Simulation summary

When an In atom (bonded to 5 O at 2.01 to 2.18 Å) in non-crystalline InGaZnO₄ (defect-free, quenched sample 1) is calculated with DFT (r2SCAN) (remark: such values missed their lab check, which had only other elements; a learned potential made the glass), the C_Q(¹¹⁵In) is -188 MHz and the asymmetry ηQ of the quadrupole coupling tensor is 0.79.